First-principles data

Ti4GeC2P (space group P-6m2) was studied in LAK (remark: doubtful: the average over energy may be far from the value at the Fermi level itself, and can even change the other way), where its density of states within about 0.2 eV of the Fermi level equals 0.376 states/eV per atom.
Within DFT-r2SCAN, Ta2GaC (space group R3m) is found to have a density of states within about 0.2 eV of the Fermi level of 0.325 states/eV per atom and a mean Fermi velocity of 5.882 10⁵ m/s.
Within LAK, NbPd4 (space group I4/m) ((001) plane strained biaxially by -1%) is found to have a density of states within about 0.2 eV of the Fermi level of 0.683 states/eV per atom.
Within DFT-HSE06, MgCu2In (space group P4/mmm) is found to have a density of states within about 0.2 eV of the Fermi level of 0.198 states/eV per atom, a mean Fermi velocity of 12.06 10⁵ m/s, a shear modulus (Hill average) of 33.35 GPa, a Young's modulus (Hill average) of 87.71 GPa, an elastic constant C11 of 154.0 GPa and an elastic constant C12 of 13.53 GPa.
Pt2CuZn (space group Pmmm) was studied in DFT-r2SCAN, where its density of states within about 0.2 eV of the Fermi level equals 0.333 states/eV per atom, its mean Fermi velocity equals 7.574 10⁵ m/s, its Drude plasma energy (mean over directions) equals 6.934 eV and its resistivity times mean free path, ρλ (mean over directions) equals 9.334 10⁻¹⁶ Ω m².
Within WC, TaNb5C3 (space group R3) is found to have a density of states within about 0.2 eV of the Fermi level of 0.391 states/eV per atom.
Within AM05, Sc2HfS4 (space group Cmmm) is found to have a density of states within about 0.2 eV of the Fermi level of 0.424 states/eV per atom.
Within r2SCAN+SOC, Nb3In (space group Pm-3n) (6 GPa) is found to have a density of states within about 0.2 eV of the Fermi level of 1.413 states/eV per atom.